Calculated properties

Crystal	Case	Functional	Remark	Log10 of the rate of crossing the barrier in s⁻¹ (from the gas at 1 Torr, per free site, 25 °C)	Log10 of the rate of crossing the barrier in s⁻¹ (from the gas at 1 Torr, per free site, 250 °C)	Log10 of the rate of crossing the barrier in s⁻¹ (from the gas at 1 Torr, per free site, 600 °C)	Log10 of the rate constant of crossing the barrier in s⁻¹ (from the adsorbed state, 25 °C)	Log10 of the rate constant of crossing the barrier in s⁻¹ (from the adsorbed state, 250 °C)
H/Ge(110) at a coverage of one H on every top-layer Ge atom	etch step (*Ge)(*GeH)2Ge• + CH3Cl(g) → (*Ge)(*GeH)2GeCl + CH3(g) (the dangling bond taking Cl from CH3Cl), supercell cross-section 1.36 nm²	transition-state theory on HSE06-D3(BJ)//r²SCAN+rVV10 with a CCSD(T) cluster correction	this method missed its lab check on barriers; semilocal DFT tends to lower or remove radicals' barriers	-4.2	-0.8	1.3	1.7	6.3